With ωB97M-V/SMD//B3LYP-D4, we obtain for the aqueous cleavage of the Si-O bond of Si(OH)2(O⁻)-OSiH3 (a cluster model of SiO2 in an alkali) by water (helped by H3PO4) (associative pathway, 3 additional explicit waters, etchant concentration 1 mol/L) (remark: this method missed its lab check) a Gibbs energy of the reactant complex relative to the separated reactants (25 °C) of -54.3 kJ/mol, a Gibbs energy of the first transition state relative to the separated reactants (Si-O forms, 25 °C) of -9.7 kJ/mol, a Gibbs energy of the first intermediate relative to the separated reactants (adduct, 25 °C) of -14.8 kJ/mol, a Gibbs energy of the second intermediate relative to the separated reactants (adduct, 25 °C) of -5.3 kJ/mol, a Gibbs energy of the third intermediate relative to the separated reactants (adduct, 25 °C) of 0.8 kJ/mol and a Gibbs energy of the fourth transition state relative to the separated reactants (Si-O breaks, 25 °C) of 2.3 kJ/mol.
Calculations on the aqueous reaction Si(NH₂)₂F-NHSiH₃ + HF₂⁻ (Si–N scission, SiN_x cluster model) (associative pathway, 3 additional explicit waters, etchant concentration 1 mol/L) with DLPNO-CCSD(T)/CBS//B3LYP-D4 plus ωB97M-V/SMD solvation (remark: this method missed its lab check) yield a Gibbs energy of the reactant complex relative to the separated reactants (25 °C) of 26.0 kJ/mol, a Gibbs energy of the first transition state relative to the separated reactants (Si-F forms, 25 °C) of 46.0 kJ/mol, a Gibbs energy of the first intermediate relative to the separated reactants (adduct, 25 °C) of -36.3 kJ/mol, a Gibbs energy of the second transition state relative to the separated reactants (Si-F forms, 25 °C) of 16.1 kJ/mol, a Gibbs energy of the second intermediate relative to the separated reactants (adduct, 25 °C) of -12.6 kJ/mol and a Gibbs energy of the third transition state relative to the separated reactants (H transfer, 25 °C) of 8.4 kJ/mol.
With PBE0-D3(BJ)/SMD//B3LYP-D4, we obtain for H₃PO₄-mediated Si–O bond hydrolysis in Si(OH)F₂–OSi(OH)₃ (SiO₂ cluster model) in water (associative pathway, 3 additional explicit waters, etchant concentration 1 mol/L) (remark: this method missed its lab check) a Gibbs energy of the reactant complex relative to the separated reactants (25 °C) of -6.4 kJ/mol, a Gibbs energy of the first transition state relative to the separated reactants (Si-O forms, 25 °C) of 28.2 kJ/mol, a Gibbs energy of the first intermediate relative to the separated reactants (adduct, 25 °C) of 11.4 kJ/mol, a Gibbs energy of the second transition state relative to the separated reactants (H transfer, 25 °C) of 24.2 kJ/mol, a Gibbs energy of the second intermediate relative to the separated reactants (adduct, 25 °C) of 21.5 kJ/mol and a Gibbs energy of the third intermediate relative to the separated reactants (adduct, 25 °C) of 42.9 kJ/mol.
With LC-ωPBE-D3(BJ)/SMD//B3LYP-D4, we obtain for the aqueous cleavage of the Si-O bond of Si(CH(CH3)2)(OH)2-OSiH3 (a cluster model of a low-k film or a silane's monolayer) by OH⁻ (associative pathway, 3 additional explicit waters, etchant concentration 1 mol/L) (remark: this method missed its lab check) a Gibbs energy of the reactant complex relative to the separated reactants (25 °C) of -5.7 kJ/mol, a Gibbs energy of the first transition state relative to the separated reactants (Si-O forms, 25 °C) of 55.8 kJ/mol, a Gibbs energy of the intermediate relative to the separated reactants (adduct, 25 °C) of 41.8 kJ/mol, a Gibbs energy of the second transition state relative to the separated reactants (Si-O breaks, 25 °C) of 51.5 kJ/mol and a Gibbs energy of the product complex relative to the separated reactants (25 °C) of 0.8 kJ/mol.
With ωB97M-V/SMD//B3LYP-D4, we obtain for the aqueous cleavage of the Si-N bond of Si(SiH3)(NH2)2-NHSiH3 (a cluster model of silicon-rich nitride) by water (neat H₂O, associative path, 3 added explicit H₂O) (remark: this method missed its lab check) a Gibbs energy of the reactant complex relative to the separated reactants (25 °C) of 16.3 kJ/mol, a Gibbs energy of the first transition state relative to the separated reactants (Si-O forms, 25 °C) of 73.4 kJ/mol, a Gibbs energy of the first intermediate relative to the separated reactants (adduct, 25 °C) of -8.8 kJ/mol, a Gibbs energy of the second transition state relative to the separated reactants (H transfer, 25 °C) of 36.9 kJ/mol, a Gibbs energy of the second intermediate relative to the separated reactants (adduct, 25 °C) of 32.4 kJ/mol and a Gibbs energy of the third intermediate relative to the separated reactants (adduct, 25 °C) of 13.5 kJ/mol.
With PBE0-D3(BJ)/SMD//B3LYP-D4, we obtain for the aqueous cleavage of the Ge-Si bond of Ge(SiH3)(OH)2-SiH3 (a cluster model of SiGe) by HF2⁻ (no further explicit waters, etchant at 1 mol/L, associative path) (remark: this method missed its lab check; with so few waters the separated reactants lie too high, so the etchant seems too reactive) a Gibbs energy of the reactant complex relative to the separated reactants (25 °C) of 2.6 kJ/mol, a Gibbs energy of the first transition state relative to the separated reactants (Ge-F forms, 25 °C) of 52.2 kJ/mol, a Gibbs energy of the first intermediate relative to the separated reactants (adduct, 25 °C) of 27.4 kJ/mol, a Gibbs energy of the second transition state relative to the separated reactants (Ge-Si breaks, 25 °C) of 120.0 kJ/mol, a Gibbs energy of the second intermediate relative to the separated reactants (with the bond broken and a new group on the center, 25 °C) of 111.4 kJ/mol and a Gibbs energy of the third transition state relative to the separated reactants (2 H transfers, 25 °C) of 108.4 kJ/mol.
With LC-ωPBE-D3(BJ)/SMD//B3LYP-D4, we obtain for aqueous-phase Ge–H bond breaking by F⁻ attack on a GeH(GeH₃)₂–H cluster representing germanium (microsolvated by 3 additional H2O, c(etchant) = 1 mol/L, direct path without an adduct) (remark: this method missed its lab check) a Gibbs energy of the reactant complex relative to the separated reactants (25 °C) of 33.6 kJ/mol, a Gibbs energy of the transition state relative to the separated reactants (Ge-F forms, Ge-H breaks and H transfer, 25 °C) of 180.6 kJ/mol and a Gibbs energy of the product complex relative to the separated reactants (25 °C) of 63.3 kJ/mol.
With LC-ωPBE-D3(BJ)/SMD//B3LYP-D4, we obtain for H₂PO₄⁻-mediated hydrolysis of the Si–O linkage in the SiO₂ model compound Si(OSiH₃)(OH)₂-OSiH₃ under aqueous conditions (associative pathway, 3 additional explicit waters, etchant concentration 1 mol/L) (remark: this method missed its lab check) a Gibbs energy of the reactant complex relative to the separated reactants (25 °C) of 10.0 kJ/mol, a Gibbs energy of the first transition state relative to the separated reactants (Si-O forms, 25 °C) of 60.2 kJ/mol, a Gibbs energy of the first intermediate relative to the separated reactants (adduct, 25 °C) of 45.6 kJ/mol, a Gibbs energy of the second intermediate relative to the separated reactants (adduct, 25 °C) of 52.7 kJ/mol, a Gibbs energy of the third transition state relative to the separated reactants (Si-O breaks and H transfer, 25 °C) of 56.2 kJ/mol and a Gibbs energy of the product complex relative to the separated reactants (25 °C) of 24.4 kJ/mol.
With DLPNO-CCSD(T)/CBS//B3LYP-D4 plus ωB97M-V/SMD solvation, we obtain for the aqueous oxidation of the Si-Si bond of SiH2(SiH3)-SiH3 (a cluster model of silicon) by H2O2 with HCl (3 further explicit waters, etchant at 1 mol/L, its parts already together, one-step oxidation) (remark: this method missed its lab check) a Gibbs energy of the reactant complex relative to the separated reactants (25 °C) of 30.4 kJ/mol, a Gibbs energy of the transition state relative to the separated reactants (2 Si-O bonds form, Si-Si breaks, O-O breaks and H transfer, 25 °C) of 136.1 kJ/mol and a Gibbs energy of the product complex relative to the separated reactants (25 °C) of -477.7 kJ/mol.
With DLPNO-CCSD(T)/CBS//B3LYP-D4 plus ωB97M-V/SMD solvation, we obtain for the aqueous cleavage of the Si-N bond of SiF3-N(SiH3)2 (a cluster model of silicon nitride) by OH⁻ (3 further explicit waters, etchant at 1 mol/L, associative path) (remark: this method missed its lab check) a Gibbs energy of the reactant complex relative to the separated reactants (25 °C) of 37.8 kJ/mol, a Gibbs energy of the first intermediate relative to the separated reactants (adduct, 25 °C) of -72.6 kJ/mol, a Gibbs energy of the second transition state relative to the separated reactants (Si-O forms, 25 °C) of -29.1 kJ/mol, a Gibbs energy of the second intermediate relative to the separated reactants (adduct, 25 °C) of -30.2 kJ/mol, a Gibbs energy of the third transition state relative to the separated reactants (Si-N breaks and 2 H transfers, 25 °C) of 21.1 kJ/mol and a Gibbs energy of the product complex relative to the separated reactants (25 °C) of -94.6 kJ/mol.
With LC-ωPBE-D3(BJ)/SMD//B3LYP-D4, we obtain for NH₃-mediated Si–O bond hydrolysis in Si(OH)₃–OSiH₃ (SiO₂ cluster model) in water (associative pathway, 3 additional explicit waters, etchant concentration 1 mol/L) (remark: this method missed its lab check) a Gibbs energy of the reactant complex relative to the separated reactants (25 °C) of 8.9 kJ/mol, a Gibbs energy of the first transition state relative to the separated reactants (Si-O forms and H transfer, 25 °C) of 56.2 kJ/mol, a Gibbs energy of the intermediate relative to the separated reactants (adduct, 25 °C) of 40.4 kJ/mol, a Gibbs energy of the second transition state relative to the separated reactants (Si-O breaks, 25 °C) of 64.7 kJ/mol and a Gibbs energy of the product complex relative to the separated reactants (25 °C) of 21.3 kJ/mol.
With r2SCAN-D4/SMD//B3LYP-D4, we obtain for the breaking of the Ta-O bond in a cluster model of Ta₂O₅, TaO(OH)₂-OTaO(OH)₂, on reaction with HF₂⁻ in the aqueous phase (3 extra explicit H2O, [etchant] = 1 M, incoming ligand coordinates to the metal first) (remark: this method missed its lab check; includes the metal's uptake of water; the metal may hold too few waters; forms with a further bridge, which can be much lower, were left out) a Gibbs energy of the reactant complex relative to the separated reactants (25 °C) of -51.3 kJ/mol, a Gibbs energy of the first transition state relative to the separated reactants (Ta-F forms and H transfer, 25 °C) of -35.0 kJ/mol, a Gibbs energy of the first intermediate relative to the separated reactants (with the bond whole and a new group other than water on the metal, 25 °C) of -100.5 kJ/mol, a Gibbs energy of the second transition state relative to the separated reactants (Ta-F forms and H transfer, 25 °C) of -83.6 kJ/mol, a Gibbs energy of the second intermediate relative to the separated reactants (with the bond whole and a new group other than water on the metal, 25 °C) of -155.3 kJ/mol and a Gibbs energy of the third transition state relative to the separated reactants (2 H transfers, 25 °C) of -107.5 kJ/mol.
Calculations on Si-Si bond scission (Si cluster model: Si(SiH₃)₂(OH)-SiH₃, etchant: 2 × HF, solvent: water) (associative mechanism, 3 additional explicit waters, preformed etchant complex at 1 mol/L) with ωB97M-V/SMD//B3LYP-D4 (remark: this method missed its lab check) yield a Gibbs energy of the reactant complex relative to the separated reactants (25 °C) of 34.2 kJ/mol, a Gibbs energy of the first transition state relative to the separated reactants (Si-F forms and 3 H transfers, 25 °C) of 70.4 kJ/mol, a Gibbs energy of the first intermediate relative to the separated reactants (adduct, 25 °C) of 64.7 kJ/mol, a Gibbs energy of the second transition state relative to the separated reactants (Si-Si breaks, 25 °C) of 104.3 kJ/mol, a Gibbs energy of the second intermediate relative to the separated reactants (with the bond broken and a new group on the center, 25 °C) of 92.9 kJ/mol and a Gibbs energy of the product complex relative to the separated reactants (25 °C) of -85.4 kJ/mol.
With ωB97M-V/C-PCM//B3LYP-D4, we obtain for Si–Si bond cleavage in the silicon cluster model SiH(SiH₃)₂-SiH₃ by HF and acetic acid in aqueous solution (associative mechanism, 3 additional explicit waters, preformed etchant complex at 1 mol/L) (remark: this method missed its lab check) a Gibbs energy of the reactant complex relative to the separated reactants (25 °C) of 52.5 kJ/mol, a Gibbs energy of the first transition state relative to the separated reactants (Si-F forms and 3 H transfers, 25 °C) of 122.0 kJ/mol, a Gibbs energy of the intermediate relative to the separated reactants (adduct, 25 °C) of 102.1 kJ/mol, a Gibbs energy of the second transition state relative to the separated reactants (Si-Si breaks and H transfer, 25 °C) of 136.3 kJ/mol and a Gibbs energy of the product complex relative to the separated reactants (25 °C) of -37.5 kJ/mol.
Calculations on the aqueous oxidation of the Si-Si bond of SiH2(OH)-SiH2PH2 (a cluster model of phosphorus-doped silicon) by H2O2 (3 more waters included explicitly, 1 mol dm⁻³ etchant, oxidation proceeds stepwise) with PBE0-D3(BJ)/SMD//B3LYP-D4 (remark: this method missed its lab check) yield a Gibbs energy of the reactant complex relative to the separated reactants (25 °C) of 21.0 kJ/mol, a Gibbs energy of the first intermediate relative to the separated reactants (adduct, 25 °C) of 73.6 kJ/mol, a Gibbs energy of the second transition state relative to the separated reactants (2 H transfers, 25 °C) of 79.5 kJ/mol, a Gibbs energy of the second intermediate relative to the separated reactants (adduct, 25 °C) of 46.0 kJ/mol, a Gibbs energy of the third transition state relative to the separated reactants (Si-O forms, Si-Si breaks, O-O breaks and 3 H transfers, 25 °C) of 79.3 kJ/mol and a Gibbs energy of the product complex relative to the separated reactants (25 °C) of -498.6 kJ/mol.
Calculations on Ge-Si bond breaking by HF(aq) in SiGe modeled as a GeH(OH)₂-SiH₃ cluster (associative pathway, 3 additional explicit waters, etchant concentration 1 mol/L) with PBE0-D3(BJ)/SMD//B3LYP-D4 (remark: this method missed its lab check) yield a Gibbs energy of the reactant complex relative to the separated reactants (25 °C) of 12.7 kJ/mol, a Gibbs energy of the first intermediate relative to the separated reactants (adduct, 25 °C) of 56.9 kJ/mol, a Gibbs energy of the second transition state relative to the separated reactants (Ge-Si breaks, 25 °C) of 150.9 kJ/mol, a Gibbs energy of the second intermediate relative to the separated reactants (with the bond broken and a new group on the center, 25 °C) of 144.1 kJ/mol and a Gibbs energy of the product complex relative to the separated reactants (25 °C) of -3.0 kJ/mol.
Calculations on the aqueous oxidation of the Si-Ge bond of SiH2F-GeH3 (a cluster model of SiGe) by H2O2 (3 further explicit waters, etchant at 1 mol/L, multistep oxidation) with r2SCAN-D4/SMD//B3LYP-D4 (remark: this method missed its lab check) yield a Gibbs energy of the reactant complex relative to the separated reactants (25 °C) of 21.1 kJ/mol, a Gibbs energy of the first transition state relative to the separated reactants (Si-O forms and 2 H transfers, 25 °C) of 30.5 kJ/mol, a Gibbs energy of the intermediate relative to the separated reactants (adduct, 25 °C) of 32.7 kJ/mol, a Gibbs energy of the second transition state relative to the separated reactants (Ge-O forms, Si-Ge breaks, O-O breaks and 2 H transfers, 25 °C) of 32.5 kJ/mol and a Gibbs energy of the product complex relative to the separated reactants (25 °C) of -431.4 kJ/mol.
With ωB97M-V/SMD//B3LYP-D4, we obtain for the splitting of Si(OH)₂F-OSiH₃ (model cluster for SiO₂) at its Si–O bond by the HF₂⁻ anion together with the NH₄⁺ cation in aqueous medium (associative mechanism, 3 additional explicit waters, preformed etchant complex at 1 mol/L) (remark: this method missed its lab check) a Gibbs energy of the reactant complex relative to the separated reactants (25 °C) of 8.2 kJ/mol, a Gibbs energy of the first transition state relative to the separated reactants (Si-F forms and H transfer, 25 °C) of 28.4 kJ/mol, a Gibbs energy of the intermediate relative to the separated reactants (adduct, 25 °C) of 14.0 kJ/mol, a Gibbs energy of the second transition state relative to the separated reactants (Si-O breaks and H transfer, 25 °C) of 41.2 kJ/mol and a Gibbs energy of the product complex relative to the separated reactants (25 °C) of -1.6 kJ/mol.
With ωB97M-V/SMD//B3LYP-D4, we obtain for the aqueous Si(OH)F₂-CH₂SiH₃ + HF₂⁻ reaction (Si-C bond broken, SiC or SiCO cluster model) (associative pathway, 3 additional explicit waters, etchant concentration 1 mol/L) (remark: this method missed its lab check) a Gibbs energy of the reactant complex relative to the separated reactants (25 °C) of 15.3 kJ/mol, a Gibbs energy of the first transition state relative to the separated reactants (Si-F forms and Si-O forms, 25 °C) of 79.5 kJ/mol, a Gibbs energy of the first intermediate relative to the separated reactants (adduct, 25 °C) of 38.4 kJ/mol, a Gibbs energy of the second transition state relative to the separated reactants (Si-O breaks and H transfer, 25 °C) of 78.1 kJ/mol, a Gibbs energy of the second intermediate relative to the separated reactants (adduct, 25 °C) of 20.9 kJ/mol and a Gibbs energy of the third transition state relative to the separated reactants (Si-F forms, 25 °C) of 56.5 kJ/mol.
With r2SCAN-D4/SMD//B3LYP-D4, we obtain for the aqueous cleavage of the Si-N bond of Si(NHSiH3)F2-NHSiH3 (a cluster model of silicon nitride) by HF2⁻ (3 further explicit waters, etchant at 1 mol/L, associative path) (remark: this method missed its lab check) a Gibbs energy of the reactant complex relative to the separated reactants (25 °C) of 20.7 kJ/mol, a Gibbs energy of the first transition state relative to the separated reactants (Si-F forms, 25 °C) of 26.2 kJ/mol, a Gibbs energy of the first intermediate relative to the separated reactants (adduct, 25 °C) of -10.9 kJ/mol, a Gibbs energy of the second transition state relative to the separated reactants (2 H transfers, 25 °C) of 0.4 kJ/mol, a Gibbs energy of the second intermediate relative to the separated reactants (adduct, 25 °C) of -0.8 kJ/mol and a Gibbs energy of the third transition state relative to the separated reactants (Si-F forms, 25 °C) of 13.5 kJ/mol.
With PBE0-D3(BJ)/SMD//B3LYP-D4, we obtain for aqueous Si-N bond scission in Si(NH₂)₃-NHSi(NH₂)₃ (a cluster representing silicon nitride) by HF in the presence of H₃O⁺ (associative mechanism, 3 additional explicit waters, preformed etchant complex at 1 mol/L) (remark: this method missed its lab check) a Gibbs energy of the reactant complex relative to the separated reactants (25 °C) of -85.1 kJ/mol, a Gibbs energy of the first transition state relative to the separated reactants (Si-F forms, 25 °C) of -58.0 kJ/mol, a Gibbs energy of the first intermediate relative to the separated reactants (adduct, 25 °C) of -123.8 kJ/mol, a Gibbs energy of the second transition state relative to the separated reactants (H transfer, 25 °C) of -103.4 kJ/mol, a Gibbs energy of the second intermediate relative to the separated reactants (adduct, 25 °C) of -138.3 kJ/mol and a Gibbs energy of the third transition state relative to the separated reactants (Si-O forms, 25 °C) of -82.3 kJ/mol.
With r2SCAN-D4/SMD//B3LYP-D4, we obtain for H₂SO₄-mediated Si–O bond hydrolysis in Si(OSiH₃)₂(OH)–OSiH₃ (SiO₂ cluster model) in water (associative mechanism, 3 additional explicit waters, preformed etchant complex at 1 mol/L) (remark: this method missed its lab check) a Gibbs energy of the reactant complex relative to the separated reactants (25 °C) of 26.9 kJ/mol, a Gibbs energy of the first transition state relative to the separated reactants (Si-O forms, 25 °C) of 73.3 kJ/mol, a Gibbs energy of the first intermediate relative to the separated reactants (adduct, 25 °C) of 68.4 kJ/mol, a Gibbs energy of the second intermediate relative to the separated reactants (adduct, 25 °C) of 65.3 kJ/mol, a Gibbs energy of the third transition state relative to the separated reactants (Si-O breaks and H transfer, 25 °C) of 67.9 kJ/mol and a Gibbs energy of the product complex relative to the separated reactants (25 °C) of 37.6 kJ/mol.
With r2SCAN-D4/SMD//B3LYP-D4, we obtain for the aqueous reaction of water with the InP model cluster InCl₂(H₂O)-PH₂ that breaks the In–P bond (hydrolysis in pure H₂O, 3 explicit waters in addition to the reactants) (remark: this method missed its lab check; includes the metal's uptake of water; the metal may hold too few waters) a Gibbs energy of the reactant complex relative to the separated reactants (25 °C) of 0.0 kJ/mol, a Gibbs energy of the first transition state relative to the separated reactants (H transfer, 25 °C) of 62.1 kJ/mol, a Gibbs energy of the intermediate relative to the separated reactants (with the bond whole and no new group other than water on the metal, 25 °C) of 19.3 kJ/mol, a Gibbs energy of the second transition state relative to the separated reactants (In-P breaks, 25 °C) of 34.9 kJ/mol and a Gibbs energy of the product complex relative to the separated reactants (25 °C) of 29.4 kJ/mol.
Calculations on Y-O bond breaking by HCl(aq) in Y₂O₃ modeled as an Y(OH)₂(H₂O)-OY(OH)₂(H₂O) cluster (pathway with the new ligand coordinating to the metal first, 3 additional explicit waters, preformed etchant complex at 1 mol/L) with PBE0-D3(BJ)/SMD//B3LYP-D4 (remark: this method missed its lab check; includes the metal's uptake of water; the metal may hold too few waters; forms with a further bridge, which can be much lower, were left out) yield a Gibbs energy of the reactant complex relative to the separated reactants (25 °C) of -119.2 kJ/mol, a Gibbs energy of the first transition state relative to the separated reactants (Y-Cl forms, 25 °C) of -94.6 kJ/mol, a Gibbs energy of the intermediate relative to the separated reactants (with the bond whole and a new group other than water on the metal, 25 °C) of -111.0 kJ/mol, a Gibbs energy of the second transition state relative to the separated reactants (Y-O breaks, 25 °C) of -71.6 kJ/mol and a Gibbs energy of the product complex relative to the separated reactants (25 °C) of -80.8 kJ/mol.